Simulation summary

beta-Si3N4, complex of a C-on-Si substitution and a Ge-on-Si substitution (C_{Si}–Ge_{Si}), charge -2, atom: C with 3 N at 1.48 to 1.51 Å and 1 Si at 1.94 Å, part of the defect by r2SCAN ΔSCF (remark: such values missed their lab check) -> C 1s XPS chemical shift vs. C on the Si site (q = 0) -4.64 eV, initial-state component of the C 1s XPS chemical shift, referenced to carbon substituting for silicon in the 0 charge state -4.57 eV, final-state contribution to the C 1s core-level shift relative to C on the Si site in charge state 0 -0.07 eV
SiO2 on the polar faces of 4H-SiC (model 2), C atom (bonded to 4 Si at 1.81 to 1.99 Å; 1.8 Å from the defect's centre; 1.2 Å into the 4H-SiC from the interface at the Si face (0001) of 4H-SiC) at a Si dangling bond (backed by three C) (charge +1; 1.1 Å into the 4H-SiC from the interface at the Si face (0001) of 4H-SiC) in a stack by r2SCAN ΔSCF on HSE06 geometries (remark: atoms' shifts narrowly missed their lab check; one small model of the interface) -> C 1s chemical shift relative to the same atom in the absence of the defect 0.96 eV
Ir(111), with a quarter layer of O in fcc hollows (2×2), C atom (bonded to 3 H and O) of intact adsorbed MeOH, coverage 0.98 per nm² by r2SCAN ΔSCF on r2SCAN+rVV10 geometries (remark: not checked against measurements) -> core-level C 1s binding-energy shift (relative to C bonded to 3 H and O in gaseous MeOH, after adding the adsorbate-free surface's work function) -0.76 eV, initial-state part of the C 1s shift (relative to C bonded to 3 H and O in gaseous MeOH, after adding the adsorbate-free surface's work function) 1.59 eV, final-state (screening) part of the C 1s shift (relative to C bonded to 3 H and O in gaseous MeOH, after adding the adsorbate-free surface's work function) -2.35 eV
α-cristobalite SiO2(101) surface with 4.9 single silanol groups per nm², C atom (in C4H9AlO; bonded to O and 2 C) of the adsorbed product of the step O-AlMe(OiPr)* + H → O-AlMe(OCMe2)* + H2 (earlier: AlMe2(OiPr) monomer binds at O-H and loses Me as CH4), adsorbed at an areal density of 0.61/nm² by r2SCAN ΔSCF on r2SCAN+rVV10 geometries (remark: not checked against measurements; the product may have lower forms; about the mean of a spin-split line) -> C 1s CLS (zero at C attached to H, O and 2 C in gas-phase Me2AlOiPr) -0.52 eV, initial-state part of the C 1s shift (relative to C bonded to H, O and 2 C in gaseous AlMe2(OiPr)) -0.01 eV, final-state (screening) part of the C 1s shift (relative to C bonded to H, O and 2 C in gaseous AlMe2(OiPr)) -0.51 eV